Calculated properties

r²SCAN run on O₂ interstitial in amorphous Ga-Zn oxide with a cation ratio of Ga:Zn = 5:1, charge state 0, triplet O₂, neither O atom bonded to a metal (remark: a learned potential made the glass) finished: interatomic distance in the O–O bond = 1.209 Å, highest local vibrational mode frequency of the defect (harmonic, frozen host) = 1549 cm-1, average Bader charge of those O atoms = -0.06 e
harmonic transition-state theory on rev-vdW-DF2 run on decomposition of adsorbed CH₂OH to adsorbed CH₂ and adsorbed OH on the W(110) surface (remark: this method missed its lab check on barriers) finished: log10 of the forward rate constant in s⁻¹ at 200 °C = 11.5, log10 of the forward rate constant in s⁻¹ at 300 °C = 11.8, log10 of the forward rate constant in s⁻¹ at 400 °C = 12.1, common logarithm of the rate constant of the back reaction in s⁻¹ per site, at 300 °C and unit coverages = -3.7